Simulation summary

With transition-state theory on HSE06-D3(BJ)//r²SCAN+rVV10, we obtain for pentakis(dimethylamido)tantalum adsorbed on a full inhibitor layer of bis(dimethylamino)dimethylsilane (bound by SiMe2(NMe2)2 + H* → SiC4H12N* + C2H7N; 2.1 per nm²) on amorphous SiO<sub>2</sub> film surface with an areal OH density of 4.1/nm² (lateral cell area 1.45 nm², under 10 Pa of gas) (remark: not checked against measurements; one patch of a glass that a learned potential made; the slab has a lower form; with estimated vibrations) a log10 of the equilibrium fractional coverage by the intact molecule at 250 °C, ignoring reactions of -8.2. Calculations on a Ga atom (neighbours O at 1.83, 1.89 and 1.90 Å; H at 1.55 Å; nearest metal Zn at 3.06 Å; 1.55 Å from the defect) at interstitial H (charge -1; as H on metal; nearest metals Ga at 1.6 Å, In at 2.9 Å, Zn at 2.9 Å, In at 3.1 Å and Zn at 3.1 Å) in amorphous InGaZnO4 of low density (4.75 g/cm³) with LAK on r²SCAN geometries (remark: such values missed their lab check; a learned potential made the glass; the structure isn't a minimum in HSE06; usually not the lowest form at this charge; includes a lasting rearrangement of the glass) yield a ⁷¹Ga quadrupolar coupling constant C_Q of -25.6 MHz and an electric-field-gradient (EFG) asymmetry η of 0.36. With r²SCAN+rVV10, we obtain for the reaction [C2H5O]* + HfCl4 → Cl* + [C2H5O]HfCl3* at a full inhibitor layer of ethanol (bound by EtOH → C2H5O* + ½ H2; 5.7 per nm²), less one molecule per cell, on clean Ru(0001) surface (surface cell area 1.57 nm²) (remark: not checked against measurements; the separated products may be too high) an overall reaction energy, separated reactants to separated products of -0.81 eV. Calculations on the band of the symmetric Si-C stretch of CH3 bonded to Si (one mode per cell) at the reacting site after the step O-H* + SiMe3(NMe2) → O-SiMe3* + HNMe2 on hydroxylated monoclinic HfO2(001), with 7.6 bridging OH per nm² (1.1 nm² cell) with r²SCAN+rVV10 (remark: such values missed their lab check in r2SCAN+rVV10; the product may have lower forms) yield a harm. freq. of 622 cm^-1 and a harmonic vibrational frequency upon H-to-D isotopic substitution of 549 cm^-1. With HSE06 on r²SCAN geometries, we obtain for Mg substituting for Si at the interstitial-type Frank partial in Si (elemental silicon) (space group Fd-3m) (Burgers vector 1/3⟨111⟩, line along ⟨110⟩, fault plane (111), core structure: 5/7 ring, with every atom fourfold, one defect per 15.4 Å of line) (remark: not checked against measurements) a thermodynamically stable defect charge state at the core, midgap Fermi level of 0.00 e, a stable q (bulk site, E<sub>F</sub> − E<sub>V</sub> = E<sub>g</sub>/2) of -1 e, a bulk defect level (+1/0) above E<sub>v</sub> of 0.24 eV, a bulk defect level (0/-1) above E<sub>v</sub> of 0.45 eV and a bulk defect level (-1/-2) above E<sub>v</sub> of 0.81 eV. With r²SCAN+rVV10//rev-vdW-DF2, we obtain for MoO((CH<sub>3</sub>)<sub>3</sub>CN)(ads) on Mo(111) (remark: the same calculation in rev-vdW-DF2 missed its lab check) a formation energy with Mo(s), CH<sub>4</sub>(g), NH<sub>3</sub>(g), H<sub>2</sub>O(g) and H<sub>2</sub>(g) as reference species of -0.56 eV.